We ran r2SCAN meta-GGA on rhombohedral Cr2BiLaO6 [R3] (at 5 GPa) and found that its net magnetic moment μ is 0.00 μ_B/atom.

When Co3NiFe8 [Pm-3m] is calculated with PET-OMat-S (machine-learned potential) (remark: without LO-TO splitting), the highest Γ-point phonon frequency is 284 cm-1.

We ran DFT (PBE) on C49 TiSi2 [Cmcm] (-3% uniaxial strain along [010]) and found that its longest Ti bond length in the first coordination shell is 2.787 Å and its average strain perpendicular to the loading direction is 0.508 %.

We ran HSE06@PBE on cubic potassium iodide [Fm-3m] (-1.5% uniaxial strain along [110]) and found that its computed band-gap energy is 4.88 eV. Experiment gives unstrained KI (rocksalt, Fm-3m) a band gap of 6.0 eV.

We ran SevenNet-l3i5 (machine-learned potential) on B7N6As [I-4m2] (remark: doubtful: it relaxed to a cell whose proportions differ from the given one's by over 8%) and found that its mean atomic volume is 6.8 Å³ per atom.

We ran PBE+D3 on SnGe2SiO8 [Immm] (+4.5% uniaxial strain along [001]) and found that its directionally averaged hole effective mass (harmonic mean) is 1.497 m0.

When orthorhombic ordered W0.5Mo0.5O3 [Amm2] is calculated with revPBE, the mean atomic volume is 14.8 Å³ per atom.

We ran PET-OMat-S (machine-learned potential) on ScMg3 [Pm-3m] and found that its mean atomic volume is 23.0 Å³ per atom.

When rhombohedral AlGaIn2Se6 [R3] (+3% uniaxial strain along [0001]) is calculated with DFT (PBE), the mean atomic volume is 24.5 Å³ per atom.

When LaTaO4 [Cmc21] (-3.6% biaxial strain in the (001) plane) is calculated with PBE0@PBE, the computed minimum vertical band gap is 6.335 eV.

When rhombohedral AgLaO2 [R-3m] is calculated with r2SCAN+D3(BJ), the mean atomic volume is 19.2 Å³ per atom.

We ran DFT (PBEsol) on tetragonal Sn2PbSrO6 [P4/mmm] (remark: doubtful) and found that its directionally averaged hole effective mass (harmonic mean) is 1.315 m0.